Computed values

DFT-r2SCAN gives B3GaAlSb5 (R3m) a theoretical density of 5.489 g/cm3, a mean nearest-neighbor separation of 2.356 angstrom, an a-axis lattice constant of 3.952 angstrom, a unit-cell edge length c of 49.51 angstrom and a B-site bond length averaged over the 4 nearest neighbours of 2.364 angstrom.

r2SCAN+D4 gives MgCdZnO3 (P-3m1) a calculated bandgap energy of 1.74 eV.

DFT-r2SCAN gives Na2SiSeO6 (R3) ((11-20) biaxial strain, ε_∥ = +2.25%, ε_⊥ = 0) a wavenumber of the lowest-lying optical phonon at the Brillouin zone centre (negative if imaginary) of 185.2 1/cm, an average ε_∞ of 3.063 and a directionally averaged long-wavelength refractive index of 1.750.

DFT-HSE06 predicts that Mo3Al5 (Fmm2) has an average volume per atom of 15.3 A^3/atom.